| Compound | Symmetry | Functional | Remark | Formation energy [eV per atom] | lab value |
|---|---|---|---|---|---|
| Ca₂ZrO₄ | I4/mmm | r2SCAN meta-GGA | - | -3.4 | - |
| Cs₂TeCl₄Br₂ | I4/mmm | vdW-DF-cx | - | -1.6 | - |
| BaZnGa₂In | I-4m2 | PBEsol+D3 | doubtful: it includes the strain energy of another functional's geometry | -0.4 | - |
| SnSTe | R-3m | PET-OMAD-S (machine-learned potential) | doubtful: it includes the strain energy of another functional's geometry | -0.2 | - |
| In₆TeSe₂S₃ | P3m1 | DFT-LDA | - | -0.5 | - |
| BaSrAg₂P₂ | P-3m1 | HSE06 hybrid DFT | doubtful: it includes the strain energy of another functional's geometry | -0.8 | - |
| TaSi | Cmmm | LAK | - | -0.2 | - |
| Sc2AlBN4 | P-6m2 | SevenNet-0 (machine-learned potential) | - | -0.8 | - |
| Zn₂SeTe | Cm | DFT (PBEsol) | - | -0.5 | - |
| YCo₂NiGa₄ | R-3m | DFT-LDA | doubtful: it includes the strain energy of another functional's geometry | -0.4 | - |
| Zr₄FeIr₃ | I4/mmm | DFT (PBEsol) | - | -0.7 | - |
| Pb2HgSnS4 | Pmm2 | DFT (PBEsol) | - | -0.4 | - |
| Ti₅Fe₄Rh | P4/mmm | AM05 | - | -0.5 | - |
| Sc₄SnSb₂Se | I-42m | r2SCAN meta-GGA | - | -0.7 | - |
| Cu2CdSiTe4 | Aem2 | DFT (PBEsol) | - | -0.1 | - |
| MoPd3Si5 | P3m1 | mBEEF | - | -0.1 | - |
| NaAg₂YCl₆ | R3 | r2SCAN meta-GGA | - | -1.7 | - |
| PbB₂Te₄ | I422 | MACE-MPA-0 (machine-learned potential) | - | 0.1 | - |
| InCuSc₂O₄ | P-6m2 | r2SCAN meta-GGA | - | -2.7 | - |
| HfTi₂PdNi₃Sb₄ | Pm | LAK | doubtful: it includes the strain energy of another functional's geometry | -0.4 | - |
| Al₉Ga₃N₂ | P-3m1 | r2SCAN meta-GGA | - | -0.1 | - |
| C₁₆Co₂F₂₄Se₈ | P-1 | DFT-LDA | doubtful: it includes the strain energy of another functional's geometry | -1.1 | - |
| WMo₂S₂Se₄ | Cm | MS-B86bl | doubtful: it includes the strain energy of another functional's geometry | -0.6 | - |
| CsSnBiBr6 | P-31m | PET-OMAD-S+D3(BJ) (machine-learned potential) | - | -1.2 | - |
| Zr₅Zn₂C₃ | R-3m | DFT (PBEsol) | - | -0.6 | - |
| YHg₂Ga₂ | I4/mmm | WC | doubtful: it includes the strain energy of another functional's geometry | -0.4 | - |
| NpIr₂ | R-3m | DFT-LDA | - | -0.2 | - |
| PtNi₄ | Immm | DFT (PBEsol) | - | 0.0 | - |
| tetragonal U₃Si | - | HSE06 hybrid DFT | - | -0.3 | formation enthalpy -22 kcal/mol (298 K) |
| BaAuZn₂Si | I4mm | r2SCAN+rVV10 | doubtful: it includes the strain energy of another functional's geometry | -0.5 | - |
| RuCo₄Ag₃ | Pmmm | r2SCAN meta-GGA | doubtful: it includes the strain energy of another functional's geometry | 0.4 | - |
| Cu2HgSnTe4 | I-42m | r2SCAN meta-GGA | - | -0.2 | - |